DFT results

Formula	System	Functional	Remark	Result
aluminum nitride (AlN)	complex formed by substitutional zirconium on the aluminum site and substitutional silicon on the aluminum site, q = 0, point group C1	HSE06 at r²SCAN's lattice	-	shortest Si–N bond length at the defect 1.706 Å
C-type yttrium oxide	complex formed by substitutional silicon on the yttrium site and substitutional nitrogen on the oxygen site, q = -2, point group C1	HSE06 at r²SCAN's lattice	-	Si-N bond distance at the defect site 1.714 Å
Si(100)-(2×1) with every dimer capped by one NH2 and one H, the NH2 groups aligned on one side of the row	surface Si atom (bonded to N and 2 Si, and to F of the adsorbate; 1.6 Å below the adsorbate-free surface's top heavy atom) beside reacted XeF2 (split into Xe (with no bond to the surface) and 2 × F (on Si)), adsorbed at a surface density of 0.85 × 10¹⁴ per cm²	r²SCAN+rVV10	other products may be lower	internuclear distance of the silicon-nitrogen bond 1.70 Å; silicon–silicon bond length 2.34 Å; distance from surface Si to the bonded F atom of the adsorbate 1.63 Å